DFT results

HISS predicts that the oxygen vacancy with an added hydrogen atom near the interface of monoclinic HfO$_2$(001) deposited on amorphous SiO$_2$ (0.5 Å from interface 2, on the monoclinic HfO$_2$ side) (remark: one site in one model; a metastable level in HSE06; the same calculation in HSE06 missed its lab check) has a thermodynamic transition level ε(+1/0) referenced to the valence band maximum of monoclinic HfO$_2$ of 5.19 eV and a thermodynamic transition level ε(0/-1) referenced to the valence band maximum of monoclinic HfO$_2$ of 4.66 eV.